formula, symmetry, functional, result
orthorhombic Al₃P₂N, Cmc2₁, PBEsol, mean electronic relative permittivity 8.146; mean lattice thermal conductivity at 300 K 45.73 W/(m K); mean lattice thermal conductivity at 300 K with a single isotope of each element 45.74 W/(m K); long-wavelength refractive index (mean over directions) 2.854
cubic ordered Rb₀.₇₅K₀.₂₅H, Pm3̄m, PBEsol, mean electronic relative permittivity 2.933; long-wavelength refractive index (mean over directions) 1.713; birefringence (extraordinary less ordinary index) 0.000